{"formula": "NaAg3ZrS4", "sg": "P-43m", "xc": "PBEsol", "remark": "doubtful: two programs disagree under PBEsol", "Poisson's ratio (Voigt–Reuss–Hill average)": 0.336, "transverse wave speed c_T in a polycrystalline solid [km/s]": 1.841, "elastic Debye temperature θ_D [K]": 212.4}
{"formula": "monoclinic Cr2AgS4", "sg": "C2/m, monoclinic", "case": "(0 0 1)-oriented surface, 5.3 Å slab", "xc": "PET-OMat-S (machine-learned potential)", "surface formation energy [J/m^2]": 0.53}
{"formula": "tetragonal Hf2CrRh", "sg": "P4/mmm, tetragonal", "case": "neutral V_Cr, 32-atom supercell, elemental reference states", "xc": "PET-OMat-S (machine-learned potential)", "energy of formation [eV]": 1.19}
{"formula": "orthorhombic Nb3AlC", "sg": "Cmcm, orthorhombic", "case": "neutral V_C, 30-atom supercell, elemental reference states", "xc": "HSE06", "remark": "doubtful: it includes the strain energy of another functional's geometry", "energy of formation [eV]": 2.66}
{"formula": "tetragonal Al4Si", "sg": "I4/m, tetragonal", "case": "(1 1 0)-oriented surface, 13.2 Å slab", "xc": "PBEsol", "density of electronic states g(E) within roughly 0.2 eV on either side of the Fermi level [states/eV per atom]": 0.411}
{"formula": "tetragonal Ba4LaO5", "sg": "I4, tetragonal", "xc": "SevenNet-l3i5 (machine-learned potential)", "C44 [GPa]": 29.45, "Poisson's ratio (Voigt–Reuss–Hill average)": 0.306, "longitudinal sound speed in the polycrystalline material [km/s]": 3.912, "transverse wave speed c_T in a polycrystalline solid [km/s]": 2.068, "elastic Debye temperature θ_D [K]": 246.8}
{"formula": "L12 PtNi3", "sg": "Pm-3m", "case": "(311) surface, 4.3 Å film", "xc": "HISS", "remark": "doubtful", "net magnetic moment μ [μ_B/atom]": 0.78}
{"formula": "tetragonal VNi", "sg": "P4/mmm, tetragonal", "xc": "MS-B86bl", "theoretical bandgap energy [eV]": 0.00}
{"formula": "orthorhombic CsK2Cl3", "sg": "Immm, orthorhombic", "xc": "r²SCAN", "atomic volume [Å³/atom]": 35.3}
{"formula": "orthorhombic zinc metasilicate", "sg": "Pnma, orthorhombic", "case": "In_Si, In doping level: 25%", "xc": "r²SCAN+D3(BJ)", "total spin moment per cell [μB]": 0.953, "largest local spin magnetic moment μ_spin [μB]": 0.225}
{"formula": "HgNO3I", "sg": "Pnma", "case": "sheet, 2 layers", "xc": "HSEsol", "theoretical direct gap E_g,dir [eV]": 3.742}
{"formula": "La3Ni3Ge2", "sg": "Cmcm", "xc": "PBEsol", "enthalpy of formation [eV/atom]": -0.55}
{"formula": "hexagonal LiF2H", "sg": "P63/mmc, hexagonal", "case": "neutral V_F, periodic cell with 32 atoms", "xc": "HSE06", "avg. 1NN radial relaxation around the defect (+ outward, − inward) [angstrom]": -0.567, "largest displacement of a host atom [angstrom]": 0.567}
{"formula": "Mg2PtAg3O6", "sg": "C2/m", "xc": "HSE06", "remark": "doubtful: it includes the strain energy of another functional's geometry", "enthalpy of formation [eV/atom]": -1.09}
{"formula": "Ti8Ta", "sg": "I4/mmm", "case": "(110) surface, 12.2 Å film", "xc": "HSE06", "remark": "doubtful: it includes the strain energy of another functional's geometry", "surface formation energy [J/m^2]": 1.83}
{"formula": "hexagonal Hf6PtAl2", "sg": "P-62m, hexagonal", "case": "neutral H_i, periodic cell with 27 atoms", "xc": "LDA", "density of electronic states g(E) within roughly 0.4 eV on either side of the Fermi level [states/eV per atom]": 0.806}
{"formula": "tetragonal Ti2Al3", "sg": "P4/m, tetragonal", "case": "(1 1 0)-oriented surface, 4.4 Å slab", "xc": "r²SCAN", "density of electronic states g(E) within roughly 0.2 eV on either side of the Fermi level [states/eV per atom]": 1.237}
{"formula": "tetragonal ScZrRuAg", "sg": "P4mm, tetragonal", "case": "(1 1 0)-oriented surface, 6.7 Å slab", "xc": "PET-OMat-S (machine-learned potential)", "surface formation energy [J/m^2]": 1.32}
{"formula": "trigonal Ti2CoNi2Si4", "sg": "P3m1, trigonal", "case": "(11-20)-oriented surface, 7.7 Å slab", "xc": "r²SCAN+rVV10", "density of electronic states g(E) within roughly 0.2 eV on either side of the Fermi level [states/eV per atom]": 0.553}
{"formula": "hexagonal MgCd3B8", "sg": "P6/mmm, hexagonal", "xc": "r²SCAN", "mass per unit volume [g/cc]": 5.779, "average nearest-neighbour interatomic distance [angstrom]": 2.075, "lattice constant a [angstrom]": 6.261, "lattice constant c [angstrom]": 3.793, "average distance from Mg to its 12 nearest neighbors [angstrom]": 2.614, "average distance from Cd to its 12 nearest neighbors [angstrom]": 2.622}
{"formula": "tetragonal AuCu5Ga2", "sg": "I4/mmm, tetragonal", "case": "Li_Cu (next to 8 Cu and 4 Ga), 1/20 substitution", "xc": "r²SCAN", "lattice constant a [angstrom]": 5.321, "lattice constant c [angstrom]": 7.425, "avg. dopant–NN distance (12 neighbors) [angstrom]": 2.689, "relative variation of the volume per atom [%]": 0.538}
{"formula": "monoclinic IrPtCo6Si4", "sg": "Pm, monoclinic", "xc": "MACE-MPA-0 (machine-learned potential)", "bulk elastic modulus [GPa]": 239}
{"formula": "filled β-Mn-type Mo3Pd2N", "xc": "optB88-vdW", "density of electronic states g(E) within roughly 0.4 eV on either side of the Fermi level [states/eV per atom]": 0.565}
{"formula": "orthorhombic ScPdGa", "sg": "Pnma, orthorhombic", "case": "(0 0 1)-oriented surface, 3.7 Å slab", "xc": "HSE06", "density of electronic states g(E) within roughly 0.2 eV on either side of the Fermi level [states/eV per atom]": 0.771}
{"formula": "monoclinic Ca3Pd2Sn3", "sg": "C2/m, monoclinic", "case": "(0 1 0)-oriented surface, 9.2 Å slab", "xc": "PBEsol", "remark": "doubtful: the cells may differ in a second way, such as a distortion that only some of them made, so their differences needn't come from the stated change", "vacuum work function [eV]": 3.08}
{"formula": "monoclinic La3Cu2Zn7", "sg": "C2/m, monoclinic", "case": "(1 0 0)-oriented surface, 13.2 Å slab", "xc": "LDA", "remark": "doubtful: it includes the strain energy of another functional's geometry", "surface formation energy [J/m^2]": 1.11}
{"formula": "tetragonal Zr4PtGa", "sg": "I422, tetragonal", "case": "(1 0 0)-oriented surface, 10.0 Å slab", "xc": "HSE06", "vacuum work function [eV]": 3.15}
{"formula": "orthorhombic Na3BrI2", "sg": "Immm, orthorhombic", "case": "(0 1 0)-oriented surface, 9.4 Å slab", "xc": "HSE06", "surface formation energy [J/m^2]": 0.10}
{"formula": "monoclinic Cs2CaCd2O4", "sg": "C2/m, monoclinic", "case": "As_O (6-fold site), 1/12 substitution", "xc": "r²SCAN", "energy of substitution [eV]": 4.12}
{"formula": "tetragonal Fe4IrAl5", "sg": "P4/mmm, tetragonal", "case": "(1 1 0)-oriented surface, 6.1 Å slab", "xc": "PBEsol", "density of electronic states g(E) within roughly 0.2 eV on either side of the Fermi level [states/eV per atom]": 1.052, "spin polarisation in the vicinity of the Fermi level [%]": -60.70, "largest local spin magnetic moment μ_spin [μB]": 1.823}
{"formula": "tetragonal YCo9Si2", "sg": "I41/amd, tetragonal", "xc": "PBEsol", "density of electronic states g(E) within roughly 0.4 eV on either side of the Fermi level [states/eV per atom]": 1.205, "spin polarisation in the vicinity of the Fermi level [%]": -39.04, "largest local spin magnetic moment μ_spin [μB]": 1.092}
{"formula": "C15 TaCo2", "sg": "Fd-3m", "case": "Ir substituting for Co, 1 in 16", "xc": "HSE06", "remark": "doubtful: the cell isn't fully relaxed", "density of electronic states g(E) within roughly 0.4 eV on either side of the Fermi level [states/eV per atom]": 0.480, "spin polarisation in the vicinity of the Fermi level [%]": 21.27, "total spin moment per cell [μB]": 35.08, "largest local spin magnetic moment μ_spin [μB]": 2.210}